Computed values

ωB97X-D3(BJ) run on gaseous InCl2(hfac)⁻, doublet, anion of: dichloro(hexafluoroacetylacetonato)indium finished: E_ZPE = 1.834 eV
ωB97X-D3(BJ) run on gaseous W(CO)5(NH3)⁻, doublet, in loosely held pieces, anion of: amminepentacarbonyltungsten finished: E_ZPE = 2.051 eV
ωB97X-D3(BJ) run on gaseous La(iPr-fmd)3⁺, doublet, cation of: tris(N,N'-diisopropylformamidinato)lanthanum finished: E_ZPE = 17.696 eV
ωB97X-D3(BJ) run on gaseous CoCp(CO)(SMe2)⁺, doublet, cation of: carbonyl(cyclopentadienyl)(dimethyl sulfide)cobalt finished: E_ZPE = 4.706 eV